[HSE06 hybrid DFT] hexagonal lanthanum oxide (space group P-3m1), Zr(La)-Va(O), charge +2, spin 1/2, on the O site with 4 La at a mean 2.39 Å, about C3v symmetry, nucleus: Zr with 6 O at 2.14 to 2.18 Å, part of the defect, 4.04 Å from the atom with the most spin: net spin within the atom's Voronoi cell = 0.052 electrons, integrated s spin density inside the atomic PAW sphere = 0.003 electrons, integrated d spin density inside the atomic PAW sphere = 0.027 electrons
[HSEsol] monoclinic ZrO2 (space group P21/c), Al on Zr's site next to Cl on O's site, in its lowest form at each charge (remark: not checked against measurements): minimum principal component of the elastic dipole tensor for q = 0 (positive = expansive) = -5.9 eV, second-largest principal component of the elastic dipole tensor for charge state 0 (positive if the defect expands the lattice) = 6.2 eV, largest principal value of the elastic dipole tensor in charge state 0 (positive for lattice expansion) = 13.7 eV